DFT results

Compound	System	Method	Remark	E_B(Cu 2p3/2) (E_F = 0, calibrated to one experimental line) [eV]	Cu 2p3/2 binding energy shift relative to the substrate peak [eV]	Initial-state part of BE(Cu 2p3/2) − BE(substrate Cu 2p3/2) [eV]	Final-state contribution to the Cu 2p3/2 core-level shift relative to the substrate peak [eV]
clean Cu(111)	surface Cu atom (bonded to 9 Cu, and to C of the adsorbate; 0.1 Å above the adsorbate-free surface's top heavy atom; one of 3 alike) beside reacted ZnMe2 (split into CH3Zn (on Cu) and CH3 (on Cu)), coverage 1.14 per nm²	r2SCAN ΔSCF on r2SCAN+rVV10 geometries	its lab check passed, but had no case like this; other products may be lower	932.62	-0.18	-0.18	0.00